Computed values

Ca2ZnTe3 in Immm; r2SCAN meta-GGA; heat of formation -1.27 eV per atom
F5 Sn1 V1 in Immm, no spin; HSE06 hybrid DFT (remark: doubtful); calculated energy band gap 1.50 eV
Lu1 Tl6 Y1 in P4/mmm; PET-OMAD-S (machine-learned potential); heat of formation -0.25 eV per atom
TaNb2MoS8 in Pmm2; r2SCAN+D3(BJ); a 3.292 Å; unit-cell parameter b 12.20 Å; cell length c 5.711 Å; mass density 5.207 g/cc; mean nearest-neighbor separation 2.443 Å; shortest center-to-vertex distance in the S coordination polyhedron 2.426 Å
C8 Si3 Ti1 W4 in P3m1; BLYP; density of states within about 0.4 eV of the Fermi energy 0.462 states/eV per atom
Co3 Ir1 Ta1 Ti1 in R3m; PET-OMat-S (machine-learned potential); lowest ω_opt(Γ) (< 0 if imaginary) -72.64 cm-1
Al2 Co2 Ir1 Mn2 Pd1 in P4mm; PBEsol+DMFT; maximum PM-phase persistent d-shell moment 3.642 μ_B; maximum instantaneous local moment of a d shell 3.785 μ_B
Cr1 Mo1 Ru6 in P-6m2, +3% uniaxial strain along [11-20]; HSE06 hybrid DFT; calculated energy band gap 0.00 eV
Cd1 Ge2 Pd1 Pt1 in I-4m2; MACE-MPA-0 (machine-learned potential) (remark: doubtful: it relaxed to a cell whose proportions differ from the given one's by over 8%); cell volume per atom 18.8 A^3/atom
Nb2MoReSe8 in P3m1, -3% biaxial strain in the (0001) plane, other dimensions held; HSE06 hybrid DFT; density of states within about 0.4 eV of the Fermi energy 0.458 states/eV per atom
rutile (titania); MACE-MPA-0 (machine-learned potential); heat of formation -3.18 eV per atom [lab value: formation enthalpy -225 kcal/mol, or -3.252 eV/atom (rutile, 298 K)]
O6 Pd1 Sb2 Sr1 in R3, on the lattice of SrPdBi2O6; DFT-LDA (remark: doubtful); hole effective mass (harmonic mean over directions) 4.407 m_e